Computed values

AlRu (Pm-3m), freestanding (110) thin film (t = 0.84 nm), number of atomic layers: 4, T: 300 K, transport axis: [1-10]
functional: PBEsol + non-self-consistent spin-orbit coupling on rescaled r2SCAN geometries
remark: not checked against measurements; functionals differ widely on its moments
ballistic conductance per unit width: 8.79 G₀/nm
ballistic electrical conductance divided by cross-section area: 0.809 ×10¹⁵ S/m²
(G_bal/A)/(G_bal/A)_bulk: 0.605
σ/σ_bulk (same constant τ): 0.466

1 ML H(fcc)/Ru(0001), O atom (in C3H7O; bonded to C, and to 3 Ru of the surface) of reacted acetone (turned into C3H7O (with H from the slab, on Ru)), coverage 0.99 × 10¹⁴ cm⁻²
functional: PBEsol ΔSCF on r2SCAN+rVV10 geometries
remark: other products may be lower
O 1s core-level binding energy relative to EF (calibrated against one experimental peak): 531.45 eV